First-principles data

At the rev-vdW-DF2 on r2SCAN+rVV10 geometries level, the reaction Si-O + HBr → Si-Br + H-O of one molecule with one Si-O bond in amorphous carbon-doped silicon oxide (SiCOH) with a methyl/Si molar ratio of unity (represented by Si22C22O33H66) (site selected as typical, Si–O distance 1.63 Å, first shell of 3 O and 1 C for the attacked Si and 2 Si for the leaving O, Si–O–Si = 130°) (remark: not checked against measurements; the glass is a bond-switching model) shows an energy of the molecular precursor state relative to the gas-phase molecule plus the empty glass of -0.25 eV. According to r2SCAN on r2SCAN+rVV10 geometries, the reaction Si-CH3 + H2O → Si-OH + CH4 of one molecule with one Si-CH3 bond in Si27C18O45H54 model of porous organosilicate glass (SiCOH) with two methyls for every three silicon atoms (one typical bond, r = 1.84 Å, θ(Si–C–X) = 110°/111°/111°, nearest neighbors of attacked Si: 3 O and 1 C, of leaving C: 3 H and 1 Si) (remark: not checked against measurements; the glass is a bond-switching model) has an energy of the molecular precursor state relative to the gas-phase molecule plus the empty glass of -0.35 eV. At the r2SCAN+rVV10 level, the reaction Si-CH3 + HF → Si-F + CH4 of one molecule with one Si-CH3 bond in hydrogenated a-SiCN containing 39 atom % H (Si36N22C28H54 supercell) (local environment of one bond selected as typical: 1.87 Å long, 1 H and 3 C on the attacked Si, 3 H and 1 Si on the outgoing C, whose other bonds lie at 105°, 113° and 114° to it) (remark: not checked against measurements; the glass is a bond-switching model) shows an energy of the molecular precursor state relative to the gas-phase molecule plus the empty glass of -0.60 eV. At the rev-vdW-DF2 on r2SCAN+rVV10 geometries level, the reaction Si-Si + HCl → Si-Cl + H-Si of one molecule with one Si-Si bond in hydrogenated a-SiC containing 42 atom % H (Si40C44H60 supercell) (Si–Si scission at a site chosen as representative, 2.39 Å bond, target Si bound to 1 H, 2 C and 1 Si, leaving-group Si to 2 C and 2 Si at 95°, 115° and 130° to the cleaved bond) (remark: not checked against measurements; the glass is a bond-switching model) shows an energy of the molecular precursor state relative to the gas-phase molecule plus the empty glass of 0.41 eV. According to PBE0-D3(BJ) on r2SCAN+rVV10 geometries, the reaction Si-N + H2O → Si-OH + H-N of one molecule with one Si-N bond in amorphous-phase Si2N2O (one representative scissile bond of 1.75 Å making angles of 87° and 134° at N, first shells: 1 O and 3 N around the attacked Si, 3 Si around the leaving N) (remark: not checked against measurements; a learned potential made the glass; other bonds change too) has an energy of the molecular precursor state relative to the gas-phase molecule plus the empty glass of 0.14 eV. At the PBE0-D3(BJ) on r2SCAN+rVV10 geometries level, the reaction Si-C + NH3 → Si-NH2 + H-C of one molecule with one Si-C bond in amorphous SiBCN with 8% H (modelled as Si28B24N54C8H10) (at one 1.88 Å bond picked as typical, with the attacked Si bonded to 3 N and 1 C, and the leaving C to 1 B and 3 Si at angles of 77°, 99° and 115° to the bond) (remark: not checked against measurements; the glass is a bond-switching model; other bonds change too; this glass's gap and easiest reactions may be those of defects; counted from a lower form of the glass) shows an energy of the molecular precursor state relative to the gas-phase molecule plus the empty glass of -0.92 eV. According to rev-vdW-DF2 on r2SCAN+rVV10 geometries, the reaction Si-C + H2 → Si-H + H-C of one molecule with one Si-C bond in non-crystalline SiOCN with 11 atom % H (represented by Si40O40N18C10H14) (at one 1.98 Å bond picked for a low transition state, with the attacked Si bonded to 2 O, 1 N and 1 C, and the leaving C to 2 H and 2 Si at angles of 97°, 109° and 140° to the bond) (remark: not checked against measurements; the glass is a bond-switching model) has an energy of the molecular precursor state relative to the gas-phase molecule plus the empty glass of -0.12 eV. According to r2SCAN+rVV10, the reaction Si-O + HF → Si-F + H-O of one molecule with one Si-O bond in amorphous SiO2 (low density) (one site chosen for a low-lying TS, d(Si–O) = 1.61 Å, ∠Si–O–Si = 125°, 4 O on the attacked Si, 2 Si on the leaving O) (remark: not checked against measurements; the glass is a bond-switching model) has an energy of the molecular precursor state relative to the gas-phase molecule plus the empty glass of -0.29 eV.